{"formula": "amorphous Ta51Te49 oxide", "xc": "r2SCAN+rVV10", "remark": "a learned potential made the glass; this method failed its lab check; its conductivities tend to be low", "harmonic (Allen-Feldman) thermal conductivity at 600 K [W m⁻¹ K⁻¹]": 0.665}
{"formula": "Sn–Zn–O glass (23.4 at.% Sn, 14.9 at.% Zn and 61.7 at.% O)", "xc": "r2SCAN+rVV10", "remark": "a learned potential made the glass; this method failed its lab check; its conductivities tend to be low", "harmonic (Allen-Feldman) thermal conductivity at 100 K [W m⁻¹ K⁻¹]": 0.450, "harmonic (Allen-Feldman) thermal conductivity at 150 K [W m⁻¹ K⁻¹]": 0.597, "harmonic (Allen-Feldman) thermal conductivity at 200 K [W m⁻¹ K⁻¹]": 0.698, "harmonic (Allen-Feldman) thermal conductivity at 250 K [W m⁻¹ K⁻¹]": 0.767, "harmonic (Allen-Feldman) thermal conductivity at 400 K [W m⁻¹ K⁻¹]": 0.874, "harmonic (Allen-Feldman) thermal conductivity at 500 K [W m⁻¹ K⁻¹]": 0.905}
{"formula": "Si:H glass (73 at.% Si and 27 at.% H, mass density 1.958 g cm⁻³)", "xc": "r2SCAN+rVV10", "remark": "a learned potential made the glass; this method failed its lab check; its conductivities tend to be low", "harmonic (Allen-Feldman) thermal conductivity at 600 K [W m⁻¹ K⁻¹]": 0.556}
{"formula": "Ge–Si–Zn–Ti–O glass (25.2 at.% Ge, 3.8 at.% Si, 3.4 at.% Zn, 2.1 at.% Ti and 65.5 at.% O)", "xc": "r2SCAN+rVV10", "remark": "a learned potential made the glass; this method failed its lab check; its conductivities tend to be low", "harmonic (Allen-Feldman) thermal conductivity at 100 K [W m⁻¹ K⁻¹]": 0.386, "harmonic (Allen-Feldman) thermal conductivity at 150 K [W m⁻¹ K⁻¹]": 0.485, "harmonic (Allen-Feldman) thermal conductivity at 200 K [W m⁻¹ K⁻¹]": 0.545, "harmonic (Allen-Feldman) thermal conductivity at 250 K [W m⁻¹ K⁻¹]": 0.585, "harmonic (Allen-Feldman) thermal conductivity at 400 K [W m⁻¹ K⁻¹]": 0.654, "harmonic (Allen-Feldman) thermal conductivity at 500 K [W m⁻¹ K⁻¹]": 0.678}
{"formula": "Al–Hf–O glass (24.3 at.% Al, 13.1 at.% Hf and 62.6 at.% O)", "xc": "r2SCAN+rVV10", "remark": "a learned potential made the glass; this method failed its lab check; its conductivities tend to be low", "harmonic (Allen-Feldman) thermal conductivity at 600 K [W m⁻¹ K⁻¹]": 1.22}
{"formula": "Al–Si–O–N glass (22.7 at.% Al, 18.6 at.% Si, 34.1 at.% O and 24.7 at.% N)", "xc": "r2SCAN+rVV10", "remark": "a learned potential made the glass; this method failed its lab check; its conductivities tend to be low", "harmonic (Allen-Feldman) thermal conductivity at 600 K [W m⁻¹ K⁻¹]": 1.65}
{"formula": "La–Nb–O glass (19.9 at.% La, 14.4 at.% Nb and 65.8 at.% O)", "xc": "r2SCAN+rVV10", "remark": "a learned potential made the glass; this method failed its lab check; its conductivities tend to be low", "harmonic (Allen-Feldman) thermal conductivity at 100 K [W m⁻¹ K⁻¹]": 0.389, "harmonic (Allen-Feldman) thermal conductivity at 150 K [W m⁻¹ K⁻¹]": 0.511, "harmonic (Allen-Feldman) thermal conductivity at 200 K [W m⁻¹ K⁻¹]": 0.596, "harmonic (Allen-Feldman) thermal conductivity at 250 K [W m⁻¹ K⁻¹]": 0.656, "harmonic (Allen-Feldman) thermal conductivity at 400 K [W m⁻¹ K⁻¹]": 0.752, "harmonic (Allen-Feldman) thermal conductivity at 500 K [W m⁻¹ K⁻¹]": 0.782}
{"formula": "amorphous As27Si23Se50", "xc": "r2SCAN+rVV10", "remark": "a learned potential made the glass; this method failed its lab check; its conductivities tend to be low", "harmonic (Allen-Feldman) thermal conductivity at 600 K [W m⁻¹ K⁻¹]": 0.153}
{"formula": "Hf–Nb–Zr–O glass (17.3 at.% Hf, 7.7 at.% Nb, 7.1 at.% Zr and 67.9 at.% O)", "xc": "r2SCAN+rVV10", "remark": "a learned potential made the glass; this method failed its lab check; its conductivities tend to be low", "harmonic (Allen-Feldman) thermal conductivity at 100 K [W m⁻¹ K⁻¹]": 0.417, "harmonic (Allen-Feldman) thermal conductivity at 150 K [W m⁻¹ K⁻¹]": 0.586, "harmonic (Allen-Feldman) thermal conductivity at 200 K [W m⁻¹ K⁻¹]": 0.714, "harmonic (Allen-Feldman) thermal conductivity at 250 K [W m⁻¹ K⁻¹]": 0.807, "harmonic (Allen-Feldman) thermal conductivity at 400 K [W m⁻¹ K⁻¹]": 0.960, "harmonic (Allen-Feldman) thermal conductivity at 500 K [W m⁻¹ K⁻¹]": 1.01}
{"formula": "amorphous Si39Zr31Ta30 oxide", "xc": "r2SCAN+rVV10", "remark": "a learned potential made the glass; this method failed its lab check; its conductivities tend to be low", "harmonic (Allen-Feldman) thermal conductivity at 100 K [W m⁻¹ K⁻¹]": 0.367, "harmonic (Allen-Feldman) thermal conductivity at 150 K [W m⁻¹ K⁻¹]": 0.495, "harmonic (Allen-Feldman) thermal conductivity at 200 K [W m⁻¹ K⁻¹]": 0.583, "harmonic (Allen-Feldman) thermal conductivity at 250 K [W m⁻¹ K⁻¹]": 0.648, "harmonic (Allen-Feldman) thermal conductivity at 400 K [W m⁻¹ K⁻¹]": 0.763, "harmonic (Allen-Feldman) thermal conductivity at 500 K [W m⁻¹ K⁻¹]": 0.803}
{"formula": "Si–P–O glass (22.2 at.% Si, 9.5 at.% P and 68.3 at.% O)", "xc": "r2SCAN+rVV10", "remark": "a learned potential made the glass; this method failed its lab check; its conductivities tend to be low", "harmonic (Allen-Feldman) thermal conductivity at 100 K [W m⁻¹ K⁻¹]": 0.415, "harmonic (Allen-Feldman) thermal conductivity at 150 K [W m⁻¹ K⁻¹]": 0.574, "harmonic (Allen-Feldman) thermal conductivity at 200 K [W m⁻¹ K⁻¹]": 0.687, "harmonic (Allen-Feldman) thermal conductivity at 250 K [W m⁻¹ K⁻¹]": 0.770, "harmonic (Allen-Feldman) thermal conductivity at 400 K [W m⁻¹ K⁻¹]": 0.919, "harmonic (Allen-Feldman) thermal conductivity at 500 K [W m⁻¹ K⁻¹]": 0.975}
{"formula": "Si–Al–O glass (20.5 at.% Si, 15.4 at.% Al and 64.1 at.% O)", "xc": "r2SCAN+rVV10", "remark": "a learned potential made the glass; this method failed its lab check; its conductivities tend to be low", "harmonic (Allen-Feldman) thermal conductivity at 600 K [W m⁻¹ K⁻¹]": 1.20}
{"formula": "AsTe glass (atomic ratio As:Te = 38:62)", "xc": "r2SCAN+rVV10", "remark": "a learned potential made the glass; this method failed its lab check; its conductivities tend to be low", "harmonic (Allen-Feldman) thermal conductivity at 100 K [W m⁻¹ K⁻¹]": 0.130, "harmonic (Allen-Feldman) thermal conductivity at 150 K [W m⁻¹ K⁻¹]": 0.135, "harmonic (Allen-Feldman) thermal conductivity at 200 K [W m⁻¹ K⁻¹]": 0.137, "harmonic (Allen-Feldman) thermal conductivity at 250 K [W m⁻¹ K⁻¹]": 0.138, "harmonic (Allen-Feldman) thermal conductivity at 400 K [W m⁻¹ K⁻¹]": 0.139, "harmonic (Allen-Feldman) thermal conductivity at 500 K [W m⁻¹ K⁻¹]": 0.139}
{"formula": "Sn–Ga–Zn–O glass (27.4 at.% Sn, 4.6 at.% Ga, 3.2 at.% Zn and 64.9 at.% O)", "xc": "r2SCAN+rVV10", "remark": "a learned potential made the glass; this method failed its lab check; its conductivities tend to be low", "harmonic (Allen-Feldman) thermal conductivity at 100 K [W m⁻¹ K⁻¹]": 0.440, "harmonic (Allen-Feldman) thermal conductivity at 150 K [W m⁻¹ K⁻¹]": 0.591, "harmonic (Allen-Feldman) thermal conductivity at 200 K [W m⁻¹ K⁻¹]": 0.696, "harmonic (Allen-Feldman) thermal conductivity at 250 K [W m⁻¹ K⁻¹]": 0.771, "harmonic (Allen-Feldman) thermal conductivity at 400 K [W m⁻¹ K⁻¹]": 0.888, "harmonic (Allen-Feldman) thermal conductivity at 500 K [W m⁻¹ K⁻¹]": 0.924}
{"formula": "amorphous C35B30N19Si16 at 2.620 g/cm³", "xc": "r2SCAN+rVV10", "remark": "a learned potential made the glass; this method failed its lab check; its conductivities tend to be low", "harmonic (Allen-Feldman) thermal conductivity at 100 K [W m⁻¹ K⁻¹]": 0.461, "harmonic (Allen-Feldman) thermal conductivity at 150 K [W m⁻¹ K⁻¹]": 0.790, "harmonic (Allen-Feldman) thermal conductivity at 200 K [W m⁻¹ K⁻¹]": 1.07, "harmonic (Allen-Feldman) thermal conductivity at 250 K [W m⁻¹ K⁻¹]": 1.29, "harmonic (Allen-Feldman) thermal conductivity at 400 K [W m⁻¹ K⁻¹]": 1.68, "harmonic (Allen-Feldman) thermal conductivity at 500 K [W m⁻¹ K⁻¹]": 1.82}
{"formula": "Sn–Ga–W–O glass (21.2 at.% Sn, 9.1 at.% Ga, 3.4 at.% W and 66.3 at.% O)", "xc": "r2SCAN+rVV10", "remark": "a learned potential made the glass; this method failed its lab check; its conductivities tend to be low", "harmonic (Allen-Feldman) thermal conductivity at 600 K [W m⁻¹ K⁻¹]": 0.888}